DFT results

PbWO₃(SeO₃) [P-1, triclinic]; DFT (r2SCAN); nearest neighbours (Se–O): 1.70 Å; nearest neighbours (W–O): 1.73 Å; nearest neighbours (Pb–O): 2.46 Å
Pd₈GeBi₂ [C2/m, monoclinic]; DFT (r2SCAN); mean interband ε2 from 800 to 2500 nm: 47
VCoPdPt [I-4m2, tetragonal]; DFT (r2SCAN) (remark: metallic, and in good metals electrons carry most of the heat); bulk over shear modulus: 2.00; longitudinal sound speed: 5.09 km/s; transverse sound speed: 2.79 km/s; mean sound speed: 3.11 km/s; Debye temperature: 387 K; minimum lattice thermal conductivity: 1.0 W/(m K)
YCl2 [R3m]; r2SCAN+rVV10; energy of formation: -2.4 eV per atom
BaMg₄Sn₃ [P4/mmm, tetragonal]; DFT (r2SCAN); states at the Fermi level per eV per atom of its element (Ba 5d): 0.15; states at the Fermi level per eV per atom of its element (Sn 5s): 0.005; states at the Fermi level per eV per atom of its element (Sn 5p): 0.16
ScTiNiSi₂ [C2/m, monoclinic]; DFT (r2SCAN); permittivity at 633 nm (ε1): 4.9; permittivity at 633 nm (ε2): 20
Y₂SbTe [R3m, rhombohedral]; r2SCAN+rVV10; states at Fermi level with spin-orbit coupling: 0.66 per eV per atom
Hf3Ti2Ga3 [P63/mcm]; DFT (r2SCAN); quadrupole coupling size (Ti): 12.6 MHz; highest NQR line (Ti): 2.70 MHz; field gradient Vzz (Ga): 5.92 ×10²¹ V/m²; field gradient's asymmetry (Ga): 0.13; quadrupole coupling size (Ga): 24.5 MHz; highest NQR line (Ga): 12.3 MHz
Zn(NH₃)₂(NH₂)Br [P2₁/c, monoclinic]; r2SCAN+rVV10; electron mass (along b): 0.39 m_e; electron mass (at 7° from c): 0.41 m_e; electron mass (at 7° from the normal to the bc plane): 0.42 m_e
Ba₂Si [Pnma, orthorhombic]; r2SCAN shifted to the HSE06 gap; theoretical onset above band gap: 0.05 eV; onset of direct absorption at 10 per μm: 1.22 eV; direct absorption at 589 nm: 60 per μm; efficiency of an ideal solar cell 0.5 μm thick by direct absorption: 5.0 %
Ca3Ni4In7 [C2/m]; DFT (r2SCAN); mean Bader basin volume (Ca): 14.3 Å³; mean Bader basin volume (Ni): 19.4 Å³; mean Bader basin volume (In): 24.3 Å³
La₂MgAu₄Ga₃ [P-4m2, tetragonal]; DFT (r2SCAN); plasma frequency: 4.16 eV; rms Fermi velocity: 5.12 ×10⁵ m/s; resistivity times mean free path: 15.4 ×10⁻¹⁶ Ω m²; lowest plasma frequency: 3.23 eV; highest plasma frequency: 4.56 eV; resistivity times mean free path along best axis: 12.6 ×10⁻¹⁶ Ω m²